First-principles data

Within PBEsol on rescaled r²SCAN geometries, a suspended (110)-oriented film, 1.13 nm in thickness, of CoSi$_2$ (Fm$\bar{3}$m) (6 atomic layers, with 5 F atoms/nm² adsorbed in an ordered layer on the top face, 300 K, current along [1-10]) (remark: not checked against measurements) is found to have a ballistic conductance per unit width at E − E$_F$ = -0.2 eV of 8.76 G₀/nm, a ballistic conductance per unit width at E − E$_F$ = -0.1 eV of 8.24 G₀/nm, a ballistic conductance per unit width at E − E$_F$ = +0.1 eV of 8.70 G₀/nm and a ballistic conductance per unit width at E − E$_F$ = +0.2 eV of 8.37 G₀/nm.

Within PBEsol on rescaled r²SCAN geometries, a suspended (100)-oriented film, 1.73 nm in thickness, of Ir (Fm$\bar{3}$m) (9 atomic layers, 300 K, current along [001]) (remark: not checked against measurements) is found to have a ballistic conductance per unit width at E − E$_F$ = -0.2 eV of 37.0 G₀/nm, a ballistic conductance per unit width at E − E$_F$ = -0.1 eV of 35.9 G₀/nm, a ballistic conductance per unit width at E − E$_F$ = +0.1 eV of 40.0 G₀/nm and a ballistic conductance per unit width at E − E$_F$ = +0.2 eV of 41.3 G₀/nm.

A suspended (0001)-oriented film, 0.8 nm in thickness, of MoP (P$\bar{6}$m2) (5 atomic layers, both faces Mo-terminated, with 5.5 O atoms/nm² adsorbed in an ordered layer on the top face, 300 K, current along [1-100]) was studied in RPBE on rescaled r²SCAN geometries (remark: not checked against measurements), where its conductance per unit width in the ballistic limit equals 6.59 G₀/nm, its Sharvin conductance per unit cross section G$_{Sh}$/A equals 0.638 ×10¹⁵ S/m², its area-normalized ballistic conductance relative to bulk equals 1.07 and its CRTA conductivity divided by the bulk value at identical τ equals 0.479.

A suspended (110)-oriented film, 2.32 nm in thickness, of RuAl (Pm$\bar{3}$m) (11 atomic layers, 300 K, current along [1-10]) was studied in PBEsol on rescaled r²SCAN geometries (remark: not checked against measurements; functionals differ widely on its moments), where its ballistic conductance per unit width at E − E$_F$ = -0.2 eV equals 30.2 G₀/nm, its ballistic conductance per unit width at E − E$_F$ = -0.1 eV equals 28.9 G₀/nm, its ballistic conductance per unit width at E − E$_F$ = +0.1 eV equals 25.5 G₀/nm and its ballistic conductance per unit width at E − E$_F$ = +0.2 eV equals 22.4 G₀/nm.

Within RPBE on rescaled r²SCAN geometries, a free-standing 1.07 nm thick (111) film of NiAl (Pm-3m) (13 atomic layers, both faces Al-terminated, with 7.1 N atoms/nm² adsorbed in an ordered layer on the top face, 300 K, current along [10-1]) (remark: not checked against measurements) is found to have a conductance per unit width in the ballistic limit of 6.97 G₀/nm, a Sharvin conductance per unit cross section G$_{Sh}$/A of 0.494 ×10¹⁵ S/m², an area-normalized ballistic conductance relative to bulk of 0.495, a CRTA conductivity divided by the bulk value at identical τ of 0.305 and a fraction of the adsorbate-free film's ballistic conductance along the same lattice direction of 0.705.

A suspended (001)-oriented film, 1.7 nm in thickness, of TiSi$_2$ (Fddd) (with a the shortest axis and c the longest, 8 atomic layers, with 5.1 H atoms/nm² adsorbed in an ordered layer on the top face, 300 K, current along [1-10]) was studied in r2SCAN (remark: not checked against measurements), where its ballistic conductance per unit width at E − E$_F$ = -0.2 eV equals 9.46 G₀/nm, its ballistic conductance per unit width at E − E$_F$ = -0.1 eV equals 9.13 G₀/nm, its ballistic conductance per unit width at E − E$_F$ = +0.1 eV equals 10.2 G₀/nm and its ballistic conductance per unit width at E − E$_F$ = +0.2 eV equals 11.1 G₀/nm.

Within RPBE on rescaled r²SCAN geometries, a suspended (100)-oriented film, 0.52 nm in thickness, of NbAs (I4$_1$md) (3 atomic layers, 300 K, current along [010]) (remark: not checked against measurements; very sensitive to the Fermi level) is found to have a conductance per unit width in the ballistic limit of 2.20 G₀/nm, a Sharvin conductance per unit cross section G$_{Sh}$/A of 0.324 ×10¹⁵ S/m², an area-normalized ballistic conductance relative to bulk of 6.07, a CRTA conductivity divided by the bulk value at identical τ of 2.67 and a ratio of majority-spin to total ballistic conductance of 45 %.

A free-standing 1.78 nm thick (110) film of Mo (Im-3m) (8 atomic layers, 300 K, current along [1-1-1]) was studied in PBEsol + non-self-consistent spin-orbit coupling on rescaled r²SCAN geometries (remark: not checked against measurements), where its conductance per unit width in the ballistic limit equals 31.3 G₀/nm, its Sharvin conductance per unit cross section G$_{Sh}$/A equals 1.37 ×10¹⁵ S/m², its area-normalized ballistic conductance relative to bulk equals 1.07 and its CRTA conductivity divided by the bulk value at identical τ equals 0.896.

Within RPBE on rescaled r²SCAN geometries, a suspended (111)-oriented film, 0.66 nm in thickness, of Rh (Fm$\bar{3}$m) (3 atomic layers, with 8 O atoms/nm² adsorbed in an ordered layer on the top face, 300 K, current along [1-21]) (remark: not checked against measurements; functionals differ widely on its moments) is found to have a conductance per unit width in the ballistic limit of 12.4 G₀/nm, a Sharvin conductance per unit cross section G$_{Sh}$/A of 1.44 ×10¹⁵ S/m², an area-normalized ballistic conductance relative to bulk of 0.640, a CRTA conductivity divided by the bulk value at identical τ of 0.362, a ratio of majority-spin to total ballistic conductance of 52 % and a fraction of the adsorbate-free film's ballistic conductance along the same lattice direction of 0.730.

Within PBEsol on rescaled r²SCAN geometries, a free-standing 0.72 nm thick (110) film of Al3Sc (Pm-3m) (5 atomic layers, both faces Al-terminated, with 4.2 O atoms/nm² adsorbed in an ordered layer on the top face, 300 K, current along [001]) (remark: not checked against measurements) is found to have a ballistic conductance per unit width at E − E$_F$ = -0.2 eV of 4.10 G₀/nm, a ballistic conductance per unit width at E − E$_F$ = -0.1 eV of 3.30 G₀/nm, a ballistic conductance per unit width at E − E$_F$ = +0.1 eV of 4.01 G₀/nm and a ballistic conductance per unit width at E − E$_F$ = +0.2 eV of 4.31 G₀/nm.

Within PBEsol + non-self-consistent spin-orbit coupling on rescaled r²SCAN geometries, a free-standing 4.97 nm thick (0001) film of WC (P-6m2) (35 atomic layers, both faces W-terminated, 300 K, current along [1-100]) (remark: not checked against measurements) is found to have a conductance per unit width in the ballistic limit of 20.4 G₀/nm, a Sharvin conductance per unit cross section G$_{Sh}$/A of 0.320 ×10¹⁵ S/m², an area-normalized ballistic conductance relative to bulk of 1.07 and a CRTA conductivity divided by the bulk value at identical τ of 1.03.

A free-standing 0.7 nm thick (10-10) film of Ru (P63/mmc) (6 atomic layers, both faces Ru-terminated and cut 0.78 Å above the next layer, with 8.7 O atoms/nm² adsorbed in an ordered layer on the top face, 300 K, current along [1-210]) was studied in PBEsol on rescaled r²SCAN geometries (remark: not checked against measurements; functionals differ widely on its moments), where its ballistic conductance per unit width at E − E$_F$ = -0.2 eV equals 11.1 G₀/nm, its ballistic conductance per unit width at E − E$_F$ = -0.1 eV equals 12.1 G₀/nm, its ballistic conductance per unit width at E − E$_F$ = +0.1 eV equals 13.2 G₀/nm and its ballistic conductance per unit width at E − E$_F$ = +0.2 eV equals 12.2 G₀/nm.

Within RPBE on rescaled r²SCAN geometries, a suspended (010)-oriented film, 1.17 nm in thickness, of NiSi (Pnma) (7 atomic layers, 300 K, current along [001]) (remark: not checked against measurements) is found to have a conductance per unit width in the ballistic limit of 6.80 G₀/nm, a Sharvin conductance per unit cross section G$_{Sh}$/A of 0.444 ×10¹⁵ S/m², an area-normalized ballistic conductance relative to bulk of 0.907 and a CRTA conductivity divided by the bulk value at identical τ of 0.606.

Within PBEsol on rescaled r²SCAN geometries, a free-standing 1.35 nm thick (110) film of W (Im-3m) (6 atomic layers, 300 K, current along [001]) (remark: not checked against measurements) is found to have a conductance per unit width in the ballistic limit of 20.7 G₀/nm, a Sharvin conductance per unit cross section G$_{Sh}$/A of 1.20 ×10¹⁵ S/m², an area-normalized ballistic conductance relative to bulk of 1.21 and a CRTA conductivity divided by the bulk value at identical τ of 1.06.

Within PBEsol on rescaled r²SCAN geometries, a suspended (100)-oriented film, 1.37 nm in thickness, of ZrN (Fm$\bar{3}$m) (6 atomic layers, 300 K, current along [011]) (remark: not checked against measurements) is found to have a conductance per unit width in the ballistic limit of 16.5 G₀/nm, a Sharvin conductance per unit cross section G$_{Sh}$/A of 0.935 ×10¹⁵ S/m², an area-normalized ballistic conductance relative to bulk of 0.817 and a CRTA conductivity divided by the bulk value at identical τ of 0.761.

Within RPBE on rescaled r²SCAN geometries, a suspended (111)-oriented film, 1.24 nm in thickness, of Cu (Fm$\bar{3}$m) (6 atomic layers, with 9 O atoms/nm² adsorbed in an ordered layer on the top face, 300 K, current along [1-21]) (remark: not checked against measurements; functionals differ widely on its moments) is found to have a conductance per unit width in the ballistic limit of 13.3 G₀/nm, a Sharvin conductance per unit cross section G$_{Sh}$/A of 0.809 ×10¹⁵ S/m², an area-normalized ballistic conductance relative to bulk of 0.754, a CRTA conductivity divided by the bulk value at identical τ of 0.529 and a fraction of the adsorbate-free film's ballistic conductance along the same lattice direction of 0.758.

Within PBEsol + non-self-consistent spin-orbit coupling on rescaled r²SCAN geometries, a suspended (001)-oriented film, 1.19 nm in thickness, of PtSi (Pnma) (16 atomic layers, both faces Si-terminated and cut 0.66 Å above the next Pt layer, 300 K, current along [010]) (remark: not checked against measurements) is found to have a ballistic conductance per unit width at E − E$_F$ = -0.2 eV of 8.06 G₀/nm, a ballistic conductance per unit width at E − E$_F$ = -0.1 eV of 7.45 G₀/nm, a ballistic conductance per unit width at E − E$_F$ = +0.1 eV of 6.77 G₀/nm and a ballistic conductance per unit width at E − E$_F$ = +0.2 eV of 7.52 G₀/nm.

A suspended (100)-oriented film, 0.42 nm in thickness, of TiN (Fm$\bar{3}$m) (2 atomic layers, 300 K, current along [001]) was studied in r2SCAN (remark: not checked against measurements), where its ballistic conductance per unit width at E − E$_F$ = -0.2 eV equals 6.47 G₀/nm, its ballistic conductance per unit width at E − E$_F$ = -0.1 eV equals 6.18 G₀/nm, its ballistic conductance per unit width at E − E$_F$ = +0.1 eV equals 8.34 G₀/nm and its ballistic conductance per unit width at E − E$_F$ = +0.2 eV equals 9.18 G₀/nm.

Within RPBE on rescaled r²SCAN geometries, a free-standing 0.64 nm thick (110) film of IrAl (Pm-3m) (3 atomic layers, with 7.9 H atoms/nm² adsorbed in an ordered layer on the top face, 300 K, current along [1-10]) (remark: not checked against measurements) is found to have a ballistic conductance per unit width at E − E$_F$ = -0.2 eV of 5.15 G₀/nm, a ballistic conductance per unit width at E − E$_F$ = -0.1 eV of 4.75 G₀/nm, a ballistic conductance per unit width at E − E$_F$ = +0.1 eV of 3.56 G₀/nm and a ballistic conductance per unit width at E − E$_F$ = +0.2 eV of 3.39 G₀/nm.

A suspended (110)-oriented film, 0.42 nm in thickness, of Pt (Fm$\bar{3}$m) (3 atomic layers, 300 K, current along [001]) was studied in PBEsol (remark: not checked against measurements), where its conductance per unit width in the ballistic limit equals 8.16 G₀/nm, its Sharvin conductance per unit cross section G$_{Sh}$/A equals 1.52 ×10¹⁵ S/m², its area-normalized ballistic conductance relative to bulk equals 0.696, its CRTA conductivity divided by the bulk value at identical τ equals 0.543 and its ratio of majority-spin to total ballistic conductance equals 46 %.

A suspended (110)-oriented film, 0.8 nm in thickness, of CoAl (Pm$\bar{3}$m) (4 atomic layers, with 8.9 N atoms/nm² adsorbed in an ordered layer on the top face, 300 K, current along [1-10]) was studied in RPBE on rescaled PBEsol geometries (remark: not checked against measurements), where its ballistic conductance per unit width at E − E$_F$ = -0.2 eV equals 4.83 G₀/nm, its ballistic conductance per unit width at E − E$_F$ = -0.1 eV equals 3.50 G₀/nm, its ballistic conductance per unit width at E − E$_F$ = +0.1 eV equals 4.91 G₀/nm and its ballistic conductance per unit width at E − E$_F$ = +0.2 eV equals 4.83 G₀/nm.